First-principles data

Crystal  Case  Functional  Remark  Result
a-HfO₂ (6.7 OH/nm²)  MoO2Br2 adsorbed, 1.19 nm² surface unit cell  HSE06-D3(BJ)//r2SCAN+rVV10  not checked against measurements; one patch of a glass that a learned potential made  molecular adsorption energy (negative if bound) -2.06 eV
near-interface V_O at the 4H-SiC(11-20)/SiO₂ interface  within a-SiO₂, 2.0 Å beyond interface 1, first shell of 2 Si  TASK  one site in one model; a metastable level in HSE06; the defect moves or rebonds away from this site; a nearby site is lower; a lower state of another sort isn't counted; the carrier is trapped on other atoms nearby; not converged with the cell's size; the same calculation in HSE06 missed its lab check  transition level above valence band of 4H-SiC (-1/-2) 1.81 eV